Formula & Symmetry & Functional & Result \\
\hline
ZrCo4Ga3 & R-3m & r²SCAN & avg. Bader charge (Zr) 1.45 e; avg. Bader charge (Co) -0.46 e; avg. Bader charge (Ga) 0.14 e \\
CdAu2Br8 & C2/c & r²SCAN+rVV10 & avg. Bader charge (Cd) 1.08 e; avg. Bader charge (Au) 0.55 e; avg. Bader charge (Br) -0.27 e \\
Cs2Cd2O3 & P21/c & r²SCAN & avg. Bader charge (Cs) 0.79 e; avg. Bader charge (Cd) 1.14 e; avg. Bader charge (O) -1.28 e \\
SrZn2Sb2 & Amm2 & r²SCAN+rVV10 & avg. Bader charge (Sr) 1.42 e; avg. Bader charge (Zn) 0.34 e; avg. Bader charge (Sb) -1.05 e \\